First-principles data

| Crystal | Space group | System | Functional | Result |
|---|---|---|---|---|
| (110) Pd2ZrMg surface | P4/mmm, #123 | 4.5 Å film | r²SCAN | mean nearest-neighbour distance 2.668 Å; separation of the film's two opposite outermost atomic planes 2.434 Å; min. internuclear distance 2.655 Å |
| (11-20) ZnCuNiY surface | R3m, #160 | 6.2 Å film | r²SCAN | mean nearest-neighbour distance 2.482 Å; separation of the film's two opposite outermost atomic planes 4.140 Å; min. internuclear distance 2.346 Å |
| 1T-PtSe2 | P-3m1 | sheet, 1 layer | rev-vdW-DF2 | mean nearest-neighbour distance 2.523 Å; thickness between the outermost atoms 2.660 Å; lattice parameter along the a axis 3.714 Å |
| RbSr2BiO5 | Immm | (100) surface, 4.2 Å film | HSE | mean nearest-neighbour distance 2.216 Å; separation of the film's two opposite outermost atomic planes 3.054 Å; min. internuclear distance 2.030 Å |
| W3UN8 | Pm-3m, #221 | - | r²SCAN | mean nearest-neighbour distance 2.147 Å; lattice parameter along the a axis 4.987 Å; mean separation ⟨d⟩ between uranium and its 8 closest neighbors 2.219 Å; mean separation ⟨d⟩ between tungsten and its 8 closest neighbors 2.140 Å |
| (110) orthorhombic barium vanadium sulfide surface | - | 5.7 Å film | GGA-PBEsol | mean nearest-neighbour distance 2.422 Å; separation of the film's two opposite outermost atomic planes 3.716 Å; min. internuclear distance 2.213 Å |
| Ni3Ge | - | (100) film, about 9 Å thick, with Ru for the outermost Ni | GGA-PBEsol | mean nearest-neighbour distance 2.465 Å; thickness between the outermost atoms 8.315 Å; substituent–host NN distance in the slab 2.464 Å |
| ScNiGa2 | Cmcm | (001) surface, 6.4 Å film | r²SCAN | mean nearest-neighbour distance 2.465 Å; separation of the film's two opposite outermost atomic planes 5.518 Å; min. internuclear distance 2.406 Å |
| (010) HgAg2SiS3Se surface | Cm, #8 | 11.8 Å film | HSE | mean nearest-neighbour distance 2.293 Å; separation of the film's two opposite outermost atomic planes 11.60 Å; min. internuclear distance 2.054 Å |
| Ti2Ge | I4/mmm | (001) surface, 21.4 Å film | r²SCAN | mean nearest-neighbour distance 2.613 Å; separation of the film's two opposite outermost atomic planes 18.92 Å; min. internuclear distance 2.599 Å |
| (110) CuRu4Zr5 surface | P4/mmm, #123 | 6.8 Å film | r²SCAN | mean nearest-neighbour distance 2.724 Å; separation of the film's two opposite outermost atomic planes 4.702 Å; min. internuclear distance 2.621 Å |
| (11-20) AgBa2Si surface | R3m, #160 | 4.6 Å film | r²SCAN | mean nearest-neighbour distance 2.900 Å; separation of the film's two opposite outermost atomic planes 2.417 Å; min. internuclear distance 2.530 Å |
| (110) Ga2La3Ge4 surface | C2/m, #12 | 12.0 Å film | r²SCAN | mean nearest-neighbour distance 2.712 Å; separation of the film's two opposite outermost atomic planes 11.29 Å; min. internuclear distance 2.494 Å |
| Cd2ZnTe3 | C2 | (100) surface, 6.7 Å film | HSE | mean nearest-neighbour distance 2.677 Å; separation of the film's two opposite outermost atomic planes 4.957 Å; min. internuclear distance 2.607 Å |
| (11-20) Co2TiP2 surface | P-3m1, #164 | 5.4 Å film | r²SCAN | mean nearest-neighbour distance 2.188 Å; separation of the film's two opposite outermost atomic planes 3.715 Å; min. internuclear distance 2.081 Å |
| (11-20) Pt2YBaP2 surface | P-3m1, #164 | 6.2 Å film | r²SCAN | mean nearest-neighbour distance 2.607 Å; separation of the film's two opposite outermost atomic planes 4.639 Å; min. internuclear distance 2.342 Å |